{"formula": "InGaZnO₄ (space group R3m) doped with 1.4×10²¹ cm⁻³ Nb on 11.1% of the Ga sites", "case": "crystalline, separate Ga and Zn layers, periodic dopants (q = 0, site sym. m), undoped r2SCAN cell, w/o SOC", "xc": "LAK on r2SCAN geometries", "remark": "not checked against measurements; another form is close in energy, and other methods may prefer it", "Fermi level above the conduction band edge (undoped host with as many electrons in rigid bands) [eV]": 1.309, "density of states at the Fermi level (undoped host with as many electrons in rigid bands) [per eV per cm³]": 2.1e+21}
{"formula": "ring-opening step C6(ring, ad) → C6(chain, ad) at the Ru(0001) surface", "case": "chain-C6: a chain of bare carbon atoms, ring-C6: a ring of bare carbon atoms", "xc": "optB88-vdW//rev-vdW-DF2", "remark": "not checked against measurements", "reaction energy (each species adsorbed separately) [eV]": -0.52}
{"formula": "reaction Ir(C2H4)2(acac)(g) + 7 HCOOH(g) → Ir(s) + 16 CO(g) + 29/2 H2(g)", "case": "acac: acetylacetonate", "xc": "CCSD(T) with measured sublimation enthalpies", "reaction enthalpy at 298 K [eV]": 11.38}
{"formula": "wurtzite AlN doped with 4.17% Sc on the cation sites", "case": "cell and ions relaxed to zero stress, single Al₄₆Sc₂N₄₈ SQS cell", "xc": "DFT-LDA", "lattice constant a [Å]": 3.106, "lattice constant c [Å]": 4.952}
{"formula": "amorphous HfO₂ with 6.7 OH/nm²", "case": "reaction [C4H9S]* + HfI4 → I* + [C4H9S]HfI3 at a full inhibitor layer of butanethiol (bound by BuSH + OH* → C4H9S* + H2O; 3.3 per nm²), slab cell with a surface area of 1.19 nm²", "xc": "rev-vdW-DF2//r2SCAN+rVV10", "remark": "not checked against measurements; one patch of a glass that a learned potential made", "reaction energy (from the separated reactants to the separated products) [eV]": 0.05}
{"formula": "InGaZnO₄ in the amorphous state", "case": "Ga atom (bonded to 4 O; 3.73 Å from the defect) at an O vacancy holding one H (charge -1; as H on metal; the missing O was bonded to 2 In and 1 Ga; nearest metals In at 1.9 Å, In at 2.5 Å, Ga at 3.1 Å, Ga at 3.7 Å and Ga at 3.8 Å)", "xc": "r²SCAN", "remark": "such values missed their lab check; a learned potential made the glass; it may ionize in a larger cell; metals trap two of the electrons, and in HSE06 such forms are almost never as stable as charge +1", "quadrupole coupling C_Q of ⁷¹Ga [MHz]": -13.2, "field-gradient asymmetry η": 0.82}
{"formula": "gas-phase dissociative ionization e⁻ + Re(O)Me → ReMe⁺ + O + 2 e⁻", "xc": "PBE0-D3(BJ)//ωB97X-D3(BJ)", "remark": "not checked against measurements; includes a large, rough spin-orbit shift", "thermochemical threshold energy at 0 K [eV]": 13.33}
{"formula": "Ta at the Σ3 (112)[11̄0] CTB in BCC Mo", "case": "on Mo sites, solute coverage 1.37 atoms/nm²", "xc": "r2SCAN + Landauer transport", "remark": "this method missed its lab check on pure metals' clean boundaries; the solute hardly binds there; the solute's site lies off the boundary plane; may not be converged", "specific resistance added to the clean boundary's [fΩ m²]": 0.035, "specific resistance [fΩ m²]": 0.695, "mean electron reflection probability [%]": 45.5, "Landauer conductance per area [×10¹⁵ S/m²]": 0.6542}
{"formula": "amorphous-phase Ru₆₀W₁₅N₂₅", "case": "from a melt-quench simulation", "xc": "GGA-PBEsol", "remark": "a learned potential made the glass", "density of states at the Fermi level [states/(eV atom)]": 0.72}
{"formula": "cubic ZrN", "sg": "No. 225", "case": "[100] tensile deformation with full transverse and shear relaxation", "xc": "GGA-PBEsol", "remark": "the same calculation in r2SCAN missed its lab check; in r2SCAN an instability sets in before the peak", "ideal tensile strength (first peak of the true stress) [GPa]": 31.5}
{"formula": "gas-phase reaction TeMeF → TeMe + F", "xc": "CCSD(T)//PBE0-D3(BJ)", "remark": "spin-orbit coupling is treated only roughly", "bond dissociation enthalpy at 298 K [kJ/mol]": 341.1}
{"formula": "product complex (PC) for the abstraction MoF₅(g) + CH₃(g) → MoF₄(g) + CH₃F(g)", "case": "S = 1", "xc": "ωB97M-V//ωB97X-D3(BJ)", "remark": "not checked against measurements", "enthalpy at 298 K relative to the separated reactants [kJ/mol]": -142.3}
{"formula": "V_O in amorphous In-Zn-O (In:Zn = 2:1 at. ratio)", "xc": "HISS", "remark": "a learned potential made the glass; not checked against measurements; leaves out sites that trap nothing; some of its traps are shallow in r2SCAN, and may ionise in a larger cell", "standard deviation over sites of the transition level (+2/0) [eV]": 0.37, "standard deviation over sites of the transition level (+2/0, after any downhill hop at each charge) [eV]": 0.37, "standard deviation over sites of the transition level (+2/0, with both charges kept at one site) [eV]": 0.42}
{"formula": "one Re atom on free-standing monolayer h-BN with a four-atom hole (one B and its three neighbours)", "xc": "r2SCAN+rVV10", "remark": "this method missed its lab check; the path didn't fully converge", "energy relative to bulk Re (at the transition state for passing through) [eV]": 4.31, "energy relative to an adatom on the pristine sheet (at the transition state for passing through) [eV]": -3.42}
{"formula": "gaseous AlMe(NCO)", "case": "name: (isocyanato)(methyl)aluminium", "xc": "binary-encounter-Bethe (BEB) theory on Hartree-Fock orbitals with an ωB97M-V threshold", "remark": "not checked against measurements", "total electron-impact ionization cross section at 50 eV [Å²]": 9.42, "total electron-impact ionization cross section at 70 eV [Å²]": 9.99, "total electron-impact ionization cross section at 100 eV [Å²]": 9.75, "total electron-impact ionization cross section at 200 eV [Å²]": 7.80, "total electron-impact ionization cross section at 500 eV [Å²]": 4.62, "total electron-impact ionization cross section at 1000 eV [Å²]": 2.81}
{"formula": "reaction Co(NO)* → Co* + NO* on Si-terminated CoSi2(111) precovered with 2.7 Co per nm²", "case": "lateral cell area: 1.12 nm²", "xc": "r2SCAN+rVV10//rev-vdW-DF2", "remark": "the same calculation in rev-vdW-DF2 missed its lab check on clean surfaces' barriers; may include the slab's own magnetism; the program warned about an electronic state", "activation barrier from the adsorbed reactant [eV]": 1.68, "reverse activation barrier from the separately adsorbed products [eV]": 1.71}
{"formula": "wurtzite GaN doped with 8.33% La on the cation sites", "case": "(0001) layer biaxially strained by +3%, one Ga₄₄La₄N₄₈ quasirandom cell, no configurational averaging", "xc": "GGA-PBEsol", "remark": "not checked against measurements", "lattice constant a [Å]": 3.350, "lattice constant c [Å]": 5.158}
{"formula": "gas-phase ligand exchange Al(N(CH3)2)3 + Al(CH3)3 → Al(N(CH3)2)2(CH3) + Al(N(CH3)2)(CH3)2", "xc": "PW6B95-D3(BJ)//ωB97X-D3(BJ)", "remark": "not checked against measurements", "reaction enthalpy at 298 K [kJ/mol]": -17.6}
{"formula": "neutral Co atom interacting with a neutral Cs atom in vacuum", "case": "lowest-energy electronic solution found, head-on encounter, energy as ECM", "xc": "scalar-relativistic MP2", "remark": "not checked against measurements; less sure, as one determinant describes the pair poorly; far from CCSD(T), as second order isn't enough", "distance of closest approach (at 1 eV) [Å]": 1.867, "distance of closest approach (at 3 eV) [Å]": 1.725}
{"formula": "O at the fcc Cu Σ13 (510)[001] symmetric tilt boundary", "case": "Γ = 1/0.98 atoms/nm²", "xc": "r²SCAN", "remark": "only its sign was checked against measurements", "Rice-Wang change in the work of separation per solute atom (negative if embrittling) (solute at its most stable site on either fracture surface) [eV]": -0.94, "change in the work of separation per area (solute at its most stable site on either fracture surface) [J/m²]": -0.15}
{"formula": "tetragonal VHfSi", "sg": "No. 129", "xc": "r2SCAN + Boltzmann transport with electron-phonon scattering", "remark": "this method missed its lab check on Hall coefficients for a constant mean free path; so anisotropic that a polycrystal's value can lie far from the mean", "ordinary weak-field Hall coefficient at 295 K (negative if electron-like) (field along a) [×10⁻¹⁰ m³/C]": 2.91, "ordinary weak-field Hall coefficient at 295 K (negative if electron-like) (field along c) [×10⁻¹⁰ m³/C]": 1.04, "ordinary weak-field Hall coefficient at 295 K (negative if electron-like) (averaged over directions) [×10⁻¹⁰ m³/C]": 2.28, "phonon-limited Hall mobility at 295 K (from the means over directions) [cm²/(V s)]": 15}
{"formula": "neutral Na atom interacting with a neutral Pb atom in vacuum", "case": "most stable electronic state found, E = 0 for the dissociated atoms", "xc": "scalar-relativistic MP2", "remark": "not checked against measurements", "interaction energy (0.35 Å apart) [eV]": 3746.8, "interaction energy (0.4 Å apart) [eV]": 2630.6, "interaction energy (0.45 Å apart) [eV]": 1889.8, "interaction energy (0.5 Å apart) [eV]": 1379.1, "interaction energy (0.6 Å apart) [eV]": 770.9, "interaction energy (0.7 Å apart) [eV]": 459.9}
{"formula": "atomic F on the Si-terminated tetragonal WSi2(112) surface", "case": "1.2 F/nm², most stable site", "xc": "RPBE on rescaled rev-vdW-DF2 geometries", "remark": "the same calculation in rev-vdW-DF2 missed its lab check on pure metals", "adsorption energy (F taken from gaseous HF minus ½ H2, negative if exothermic) [eV]": -1.65}
{"formula": "gaseous CCl3Br⁺", "case": "doublet, in loosely held pieces, cation of: bromotrichloromethane", "xc": "ωB97X-D3(BJ)", "Hirshfeld charge on the C atom [e]": 0.14, "Hirshfeld charge on each Cl atom [e]": 0.27, "Hirshfeld charge on the Br atom [e]": 0.06, "Hirshfeld spin population on the C atom": 0.00, "Hirshfeld spin population on each Cl atom": 0.00, "Hirshfeld spin population on the Br atom": 1.00}